First-principles data

| Crystal | Space group | System | Functional | Result |
|---|---|---|---|---|
| Zn$_{2}$BePd$_{3}$ | P4/mmm, no. 123 | spin-orbit: if heavy | r2SCAN | line resistivity at 8 nm linewidth and 300 K (square cross-section, r2SCAN with any spin-orbit coupling correction) 15.2 uOhm cm |
| BeZr$_{3}$B$_{5}$ | P$\bar{6}$2m, no. 189 | spin-orbit: if heavy | r2SCAN | line resistivity at 8 nm linewidth and 300 K (square cross-section, r2SCAN with any spin-orbit coupling correction) 24.3 uOhm cm |
| Sc$_{4}$GeAs$_{3}$ | Cmmm, no. 65 | spin-orbit: if heavy | r2SCAN | line resistivity at 8 nm linewidth and 300 K (square cross-section, r2SCAN with any spin-orbit coupling correction) 42.8 uOhm cm |
| Sc$_{4}$As$_{3}$S | Cmmm, no. 65 | - | r2SCAN | line resistivity at 8 nm linewidth and 300 K (square cross-section, r2SCAN with any spin-orbit coupling correction) 32.0 uOhm cm; electron Drude lifetime τ$_{D}$ at T = 300 K from r2SCAN, with spin–orbit correction if any 19.3 fs; phonon-limited resistivity at 77 K from the Ziman formula (r2SCAN, including any spin-orbit correction) 1.59 uOhm cm; r²SCAN intraband plasma frequency with spin-orbit coupling correction, if any 3.90 eV; temperature coefficient of the phonon-limited resistivity at 300 K (r2SCAN, with any spin-orbit correction) 0.391 % per K; maximum-to-minimum directional resistivity ratio from r2SCAN with any spin-orbit coupling correction 1.05 |
| Zr$_{2}$Ca$_{2}$N$_{3}$ | R$\bar{3}$m, no. 166 | spin-orbit: if heavy | r2SCAN | line resistivity at 8 nm linewidth and 300 K (square cross-section, r2SCAN with any spin-orbit coupling correction) 22.9 uOhm cm |
| Be$_{2}$Ti$_{5}$B$_{8}$ | Cmmm, no. 65 | - | r2SCAN | line resistivity at 8 nm linewidth and 300 K (square cross-section, r2SCAN with any spin-orbit coupling correction) 21.3 uOhm cm; electron Drude lifetime τ$_{D}$ at T = 300 K from r2SCAN, with spin–orbit correction if any 24.5 fs; phonon-limited resistivity at 77 K from the Ziman formula (r2SCAN, including any spin-orbit correction) 0.38 uOhm cm; r²SCAN intraband plasma frequency with spin-orbit coupling correction, if any 4.16 eV; temperature coefficient of resistivity (TCR) due to electron-phonon scattering at 300 K 0.531 % per K; maximum-to-minimum directional resistivity ratio from r2SCAN with any spin-orbit coupling correction 1.42 |
| In$_{3}$Mg$_{2}$LiNa$_{2}$ | P$\bar{4}$m2, no. 115 | spin-orbit: if heavy | r2SCAN | line resistivity at 8 nm linewidth and 300 K (square cross-section, r2SCAN with any spin-orbit coupling correction) 75.5 uOhm cm |
| Pd$_{6}$SiSe$_{2}$ | P$\bar{6}$2m, no. 189 | spin-orbit: if heavy | r2SCAN | line resistivity at 8 nm linewidth and 300 K (square cross-section, r2SCAN with any spin-orbit coupling correction) 97.1 uOhm cm |
| Cu$_{2}$CaNaH$_{6}$ | P4/mmm, no. 123 | - | r2SCAN | line resistivity at 8 nm linewidth and 300 K (square cross-section, r2SCAN with any spin-orbit coupling correction) 19.0 uOhm cm; electron Drude lifetime τ$_{D}$ at T = 300 K from r2SCAN, with spin–orbit correction if any 23.0 fs; phonon-limited resistivity at 77 K from the Ziman formula (r2SCAN, including any spin-orbit correction) 0.44 uOhm cm; r²SCAN intraband plasma frequency with spin-orbit coupling correction, if any 4.81 eV; temperature coefficient of resistivity (TCR) due to electron-phonon scattering at 300 K 0.734 % per K; maximum-to-minimum directional resistivity ratio from r2SCAN with any spin-orbit coupling correction 1.06 |
| Cu$_{2}$YCa$_{2}$Si$_{2}$S | R$\bar{3}$m, no. 166 | spin-orbit: if heavy | r2SCAN | line resistivity at 8 nm linewidth and 300 K (square cross-section, r2SCAN with any spin-orbit coupling correction) 28.9 uOhm cm |
| Ba$_{2}$N (dibarium nitride) | R$\bar{3}$m, no. 166 | - | r2SCAN | line resistivity at 8 nm linewidth and 300 K (square cross-section, r2SCAN with any spin-orbit coupling correction) 69.5 uOhm cm; Drude relaxation time at 300 K 16.6 fs; phonon-limited resistivity at 77 K from the Ziman formula (r2SCAN, including any spin-orbit correction) 10.26 uOhm cm; plasma energy ħω_p (r2SCAN) 2.13 eV; temperature coefficient of the phonon-limited resistivity at 300 K (r2SCAN, with any spin-orbit correction) 0.369 % per K; maximum-to-minimum directional resistivity ratio from r2SCAN with any spin-orbit coupling correction 20.02 |
| Na₄ScAs | No. 129 | spin-orbit: if heavy | r2SCAN | line resistivity at 8 nm linewidth and 300 K (square cross-section, r2SCAN with any spin-orbit coupling correction) 24.7 uOhm cm |
| Rh3Zn2Al | Cmmm | - | r2SCAN | line resistivity at 8 nm linewidth and 300 K (square cross-section, r2SCAN with any spin-orbit coupling correction) 15.8 uOhm cm; electron Drude lifetime τ$_{D}$ at T = 300 K from r2SCAN, with spin–orbit correction if any 31.2 fs; electron-phonon resistivity at 77 K in the Ziman approximation 0.62 uOhm cm; r²SCAN intraband plasma frequency with spin-orbit coupling correction, if any 6.16 eV; maximum-to-minimum directional resistivity ratio from r2SCAN with any spin-orbit coupling correction 1.11; electrical resistivity due to phonon scattering at 300 K in the direction of highest conductivity (r²SCAN plus any spin-orbit coupling correction) 3.88 uOhm cm |
| LaNiPO | P4/nmm | spin-orbit: if heavy | r2SCAN | line resistivity at 8 nm linewidth and 300 K (square cross-section, r2SCAN with any spin-orbit coupling correction) 51.5 uOhm cm |
| Ca$_{2}$Na$_{5}$N | R$\bar{3}$m, no. 166 | - | r2SCAN | line resistivity at 8 nm linewidth and 300 K (square cross-section, r2SCAN with any spin-orbit coupling correction) 14.1 uOhm cm; electron Drude lifetime τ$_{D}$ at T = 300 K from r2SCAN, with spin–orbit correction if any 45.5 fs; phonon-limited resistivity at 77 K from the Ziman formula (r2SCAN, including any spin-orbit correction) 0.92 uOhm cm; r²SCAN intraband plasma frequency with spin-orbit coupling correction, if any 4.57 eV; temperature coefficient of the phonon-limited resistivity at 300 K (r2SCAN, with any spin-orbit correction) 0.359 % per K; maximum-to-minimum directional resistivity ratio 31.71 |
| Sc2TcAg | P4/mmm | spin-orbit: if heavy | r2SCAN | line resistivity at 8 nm linewidth and 300 K (square cross-section, r2SCAN with any spin-orbit coupling correction) 13.8 uOhm cm |